Simulation summary

According to r2SCAN+rVV10, BSe in Fmm2 has an electron affinity E_EA of the free-standing monolayer of 2.92 eV, a layer height h from lowest to highest nucleus of 3.58 Å, an interlayer distance in the bulk crystal of 7.26 Å and a minimum interlayer atom–atom distance of 4.02 Å.
According to r2SCAN+rVV10, AgW₂O₂F₉ in P2/c has an electron affinity E_EA of the free-standing monolayer of 5.43 eV, a layer height h from lowest to highest nucleus of 7.16 Å, an interlayer distance in the bulk crystal of 7.26 Å and a minimum interlayer atom–atom distance of 2.78 Å.
According to r2SCAN+rVV10, PuP₂O₆F₂ in C2/m has an electron affinity E_EA of the free-standing monolayer of 6.23 eV, a M_tot (monolayer) of 4 μB per formula unit, a layer height h from lowest to highest nucleus of 6.09 Å, an interlayer distance in the bulk crystal of 5.45 Å and a minimum interlayer atom–atom distance of 2.98 Å.
According to r2SCAN+rVV10, PtGe₂Te₂S₂ in C2/m has an electron affinity E_EA of the free-standing monolayer of 4.90 eV, a layer height h from lowest to highest nucleus of 5.97 Å, an interlayer distance in the bulk crystal of 7.76 Å and a minimum interlayer atom–atom distance of 3.55 Å.